Computed values

Within SevenNet-0 (machine-learned potential), K2AgCl (space group Cmcm) (remark: doubtful: it relaxed to a cell whose proportions differ from the given one's by over 8%) is found to have a ΔE_f of -1.02 eV/atom.
Within DFT (PBEsol), V2Ti4W2Ta (space group C2/m, #12) is found to have a ΔE_f of 0.01 eV/atom.
Sc6TeS4 (space group C2/m, #12) was studied in MACE-MPA-0 (machine-learned potential), where its ΔE_f equals -1.55 eV/atom.
SnCu2Tl2Se4 (space group C2/m, #12) was studied in mBEEF (remark: doubtful: it includes the strain energy of another functional's geometry), where its ΔE_f equals -0.30 eV/atom.